Simulation summary

r2SCAN+U predicts that CuNi2Fe3(PO4)6 (space group R3) has a copper site moment of -1.09 Bohr magnetons.

r2SCAN+rVV10 predicts that Ag2OsCl4F2 (space group C2/m) has an electron effective mass of 9.90 mₑ.

r2SCAN+U predicts that CaBiCr2O8 (space group F222) has a first-neighbor distance r(Cr–O) of 1.66 angstrom, a first-neighbor distance r(Bi–O) of 2.37 angstrom and a first-neighbor distance r(Ca–O) of 2.39 angstrom.

r2SCAN+rVV10 predicts that InTeI (space group P21/c) has an average Bader volume of In of 23.0 Å³, an average Bader volume of Te of 42.5 Å³ and an average Bader volume of I of 51.4 Å³.

r²SCAN predicts that the 121Sb Mössbauer spectrum of Cu3SbSe3 (space group Pnma) has a δ(Sb) relative to InSb of -4.61 mm/s, a Sb quadrupole interaction eQV_zz of 8.84 mm/s, an electric field gradient Vzz at Sb of -20.2 ×10²¹ V/m² and an asymmetry parameter of the electric field gradient at Sb of 0.23.

r2SCAN+rVV10 gives Ag2ZnBr4 (space group I-42m) an average Bader volume of Ag of 24.5 Å³, an average Bader volume of Zn of 13.8 Å³ and an average Bader volume of Br of 35.2 Å³.

r2SCAN+U shifted to the HSE06 gap predicts that GdCr3(BO3)4 (space group R32) has a threshold energy for direct absorption of 1 per micrometer of 5.00 eV, a theoretical absorption threshold measured from the band-gap energy of 0.21 eV, a threshold energy for direct absorption of 10 per micrometer of 5.37 eV, an optical absorption coefficient for vertical transitions at a wavelength of 589 nm of 0.00 per μm and an ideal solar conversion efficiency of a 0.5 micron thick PV cell without phonon-assisted absorption of 0.0 %.

r²SCAN gives Nb3GeN (space group Cmcm) a K0 of 225 GPa.